Calculated properties

pyrochlore La2Hf2O7 / HSEsol / ΔE_f -3.77 eV per atom
BaSr2IF5 (space group P4/nmm) / r²SCAN / ΔE_f -3.86 eV per atom
Ra2P2S6 (space group P31m) / r²SCAN+rVV10 / ΔE_f -1.35 eV per atom
Ba2PdH4 (space group P21/m) / r²SCAN+rVV10 / ΔE_f -0.60 eV per atom
Tl2Ge3S4 (space group P-3m1) / r²SCAN+rVV10 / ΔE_f -0.25 eV per atom
Sr2YS3 (space group I4/mmm) / r²SCAN+rVV10 / ΔE_f -2.37 eV per atom
Li4Mo3S5 (space group P-1) / r²SCAN / ΔE_f -1.14 eV per atom
TlCuZn14S16 (space group Cm) / r²SCANh / ΔE_f -0.93 eV per atom
Ag3CuAl4Ge4S16 (space group P-4) / HSE / ΔE_f -0.68 eV per atom
CdGaSbS (space group R3m) / r²SCAN+rVV10 / ΔE_f -0.48 eV per atom
KNa3Ga4Te8 (space group P21) / r²SCAN+rVV10 / ΔE_f -0.71 eV per atom
Zr2Pd9Hg (space group P4/mmm) / r²SCAN / ΔE_f -0.66 eV per atom